First-principles data

compound; space group; case; expt.; theory; result
PdGeSi; I4mm; -; -; vdW-DF-cx; E_f -0.1 eV atom⁻¹
rhombohedral calcium tin telluride CaSnTe₂; R3̄m, No. 166; -; -; PBEsol on HSE06 bands+SOC; "electron mobility averaged over all directions at room temperature 148.4 cm² V⁻¹ s⁻¹; electron mobility (⊥ c, 300 K) 189.1 cm² V⁻¹ s⁻¹; μ_e,∥c (300 K) 67.19 cm² V⁻¹ s⁻¹; hole mobility μ_h at room temperature (averaged over directions) 154.9 cm² V⁻¹ s⁻¹; mobility of holes parallel to the basal plane at room temperature 163.5 cm² V⁻¹ s⁻¹; mobility of holes in the c direction at room temperature 137.6 cm² V⁻¹ s⁻¹"
tetragonal ordered Zn₀.₂Hg₀.₈Se₀.₈Te₀.₂; I4̄m2, No. 119; -; -; HISS; "theoretical smallest valence-to-conduction band gap at the same k-point 0.349 eV; directional harmonic mean hole mass ⟨1/m_h*⟩⁻¹ 0.091 m_e"
rhombohedral PbGe₄SiN₈; R3m, No. 160; -; -; PET-OMat-S (machine-learned potential); "G_Hill 140.5 GPa; Hill Young's modulus E_H 337.2 GPa; C11 411.4 GPa; C12 96.61 GPa; C13 72.32 GPa; C33 382.2 GPa"
monoclinic Sc₂TlO₄F; C2/m, No. 12; -; -; r2SCAN meta-GGA; "frequency of the lowest Γ-point optical mode (negative values denote imaginary frequencies) -166.8 cm⁻¹; average high-frequency dielectric constant 5.280; isotropically averaged refractive index n(λ → ∞) 2.298"
rhombohedral indium gold antimonide InAu₂Sb; R3̄m, No. 166; -; -; DFT (PBEsol); "mean density of states in a window of roughly ±0.2 eV centred on E_F 0.436 states/eV per atom; mean Fermi speed 11.07 10⁵ m/s"
cubic Hf-Pd-Cu-Ga compound HfPdCuGa; F4̄3m, No. 216; -; -; r2SCAN meta-GGA; cell volume per atom 15 Å³/atom
orthorhombic Co-Rh-Fe-Ga compound CoRh₃Fe₂Ga₂; Fmmm, No. 69; -; -; DFT (PBEsol); magnetization M 1.1 μB per atom
scheelite-type YVO4; I41/a; -2% biaxial strain in the (100) plane; unstrained YVO4 (I41/amd): band gap 3.8 eV; MVS; theoretical smallest valence-to-conduction band gap at the same k-point 3.119 eV
LaPtGe2Al; I4mm; on the lattice of LaPtGe2Si; -; AM05; mean density of states in a window of roughly ±0.2 eV centred on E_F 0.377 states/eV per atom
tetragonal Ti-Au-Zn compound TiAu₄Zn₃; P4/mmm, No. 123; -; -; DFT (PBEsol); bulk modulus B 145 GPa
orthorhombic ordered Sr₀.₅Ca₀.₅RuP; Imma, No. 74; -; -; HSE06 hybrid DFT; theoretical electronic band gap 0.0 eV
MgLi2SnTe4; I-4; -; -; r2SCAN meta-GGA; cell volume per atom 33 Å³/atom
trigonal Mo₃SnS₇Te; P3m1, No. 156; -; -; rVV10; cell volume per atom 21 Å³/atom
B3 aluminum phosphide; -; -; cohesive energy 198 kcal/mol (zincblende); AFQMC; E_coh per atom 4.306 eV atom⁻¹
cubic Mo-Ir compound Mo₃Ir; Pm3̄n, No. 223; +1% uniaxial strain along [111]; unstrained Mo3Ir (A15, Pm-3n): a = 4.968 Å; r2SCAN meta-GGA; "lattice parameter along the a axis 4.972 angstrom; D_calc 12.97 g/cc; mean nearest-neighbor separation 2.557 angstrom; shortest bond length from Ir to its first coordination sphere 2.772 angstrom; first-shell Ir bond distance (max.) 2.787 angstrom; average Poisson strain -0.349 %"